First-principles data

At the MS-PBEl level, HfTiMo2N2 [Pm] shows an average volume per atom of 12.7 A^3/atom.
According to DFT (PBEsol), YIn3AlN5 [Imm2] (same cell size and shape as ScIn3AlN5) has an aggregate shear-wave velocity VS of 2.525 km s⁻¹ and a Debye temperature ΘD from the average sound velocity of 351.8 K.
At the HISS+SOC level, Zr3TiV2Ge4 [Amm2] shows a calculated bandgap energy of 0.00 eV.
According to DFT (PBEsol), HfAu2 [I4/mmm] has a near-Fermi-level density of states (DOS, window half-width ≈ 0.2 eV) of 0.484 states/eV per atom and a Fermi-surface average of vF of 3.008 10⁵ m/s.
At the hybrid DFT (HSE06) level, HfIr [Pm-3m] (same cell size and shape as TiIr) shows a near-Fermi-level density of states (DOS, window half-width ≈ 0.2 eV) of 0.504 states/eV per atom and a Fermi-surface average of vF of 10.08 10⁵ m/s.
At the DFT (PBEsol) level, Pb4SbAsBr2 [I-4m2] (+1.5% (001) biaxial strain) shows an average volume per atom of 31.9 A^3/atom.
According to MS-PBEl, SrLiBi [P-6m2] has a hole eff. mass (directional harmonic avg.) of 0.343 m0.
At the SevenNet-0 (machine-learned potential) level, KSbSe2 [P4/mbm] shows a minimum optical phonon frequency ω_min at the Γ point (imaginary modes negative) of -57.91 1/cm.
According to DFT (PBEsol), K2TiBr4I2 [C2/m] (external pressure of 6 GPa) (remark: doubtful: two programs disagree under PBEsol) has an optical transition energy (median) of 2.595 eV.
According to hybrid DFT (HSE06), Ba2Sc2O5 [P4/mmm] (external pressure of 9 GPa) has an average electron effective mass of 0.70 m0.
According to MEAM (force field), CoCu [Cmmm] (at 2 GPa) has an enthalpy relative to the P3m1 phase of 154.0 meV per atom.
At the DFT (r2SCAN) level, Pt4Si5 [I4/mmm] (remark: doubtful: it includes the strain energy of another functional's geometry) shows an E_f of 0.05 eV/atom.